With r²SCAN+rVV10, we obtain for monoclinic La3GaO (space group C2/m, no. 12) a Fermi-level density of states of 0.42 per eV per atom.
With r²SCAN, we obtain for Ni4ZnAl5 (space group P4/mmm) an E_f of -0.5 eV/atom.
Calculations on hexagonal Ta5Ga4 (space group P63/mcm, no. 193) with r²SCAN yield an interband imaginary permittivity ε″ at 3 eV of 15 and an interband imaginary permittivity ε″ at 5 eV of 11.
With r²SCAN, we obtain for hexagonal TiCuGa (space group P-6m2, no. 187) a number of electrons in occupied 4p states per Ga atom of 2.7 and an occupied Ga 4p band centre relative to EF of -3.09 eV.
With r²SCAN, we obtain for orthorhombic AuZn2 (space group Cmcm, no. 63) an intraband plasma frequency of 8.17 eV, a √⟨v_F²⟩ of 12.5 ×10⁵ m/s, a ρ·λ of 9.63 ×10⁻¹⁶ Ω m², a minimum plasma frequency of 7.45 eV, a highest plasma frequency ωp in any direction of 8.53 eV and a resistivity × MFP along the best axis of 8.90 ×10⁻¹⁶ Ω m².
Calculations on Rh12IrPt3 (space group P4/mmm) with r²SCAN yield a Bader volume averaged over Rh sites of 13.5 Å³, a Bader volume averaged over Ir sites of 15.2 Å³ and a Bader volume averaged over Pt sites of 15.8 Å³.
Calculations on Sc8Zr4In (space group C2/m) with r²SCAN yield a saturation magnetization of 0.027 T and a spin polarization at the Fermi level of 4 %.
Calculations on tetragonal V3Mo2Rh (space group P4/mmm, no. 123) with r²SCAN yield a modulus of rigidity of 72.7 GPa, a Young's modulus of 198 GPa, a negative ratio of transverse to axial strain of 0.36, a crystal density of 8.80 g cm⁻³, a modulus of hydrostatic compression of 239 GPa and an elastic anisotropy (universal index) of 1.2.
Calculations on SrNi (space group R-3m) with r²SCAN+rVV10 yield a resistivity × MFP, worst axis of 47.9 ×10⁻¹⁶ Ω m².
Calculations on orthorhombic Cs2CrVS4 (space group Fddd, no. 70) with r²SCAN+rVV10 yield an electron density-of-states effective mass of 5.0 m0, a 300 K effective density of conduction-band states NC of 2.8e+20 cm^-3, a separation between the lowest conduction band and the next one of the same spin of 0.00 eV, a separation between Ec↑ and Ec↓ of 0.01 eV, an effective mass (holes) of 2.0 m0 and an effective hole mass for density of states calculations of 1.7 m0.
With r²SCAN, we obtain for ZrIrPdZn (space group F-43m) a volume per atom of 16 A^3/atom.
With r²SCAN, we obtain for tetragonal VCuSb (space group I4/mmm, no. 139) an intensity reflection coefficient at 450 nm of 49 %, an intensity reflection coefficient at 550 nm of 46 %, an intensity reflection coefficient at 633 nm of 47 % and an intensity reflection coefficient at 650 nm of 47 %.
Calculations on tetragonal NiRhPt2 (space group P4/mmm, no. 123) with r²SCAN yield a volume per atom of 14 A^3/atom.
With r²SCAN+rVV10, we obtain for antiperovskite La3SnN an E_f of -1.2 eV/atom.
Calculations on monoclinic Ni7Pt5 (space group P2, no. 3) with r²SCAN yield an intraband plasma frequency of 4.78 eV, a √⟨v_F²⟩ of 3.79 ×10⁵ m/s, a ρ·λ of 9.96 ×10⁻¹⁶ Ω m², a minimum plasma frequency of 4.12 eV, a highest plasma frequency ωp in any direction of 5.49 eV and a resistivity × MFP along the best axis of 8.46 ×10⁻¹⁶ Ω m².
Calculations on orthorhombic Sr3GaAlSn2 (space group Imm2, no. 44) with r²SCAN yield a ħω_p (intraband, unscreened) of 2.36 eV, a lowest principal unscreened plasma frequency of 1.03 eV, a lowest plasmon energy of 0.64 eV, an interband absorption onset energy of 0.59 eV, an optical transparency window width ΔE above the plasmon of 0.00 eV and a solar absorptivity of the opaque material of 57 %.